formula  symmetry  theory  bulk modulus K [GPa]
cubic ZrNbF<sub>6</sub>  Fm-3m  MACE-MPA-0 (machine-learned potential)  77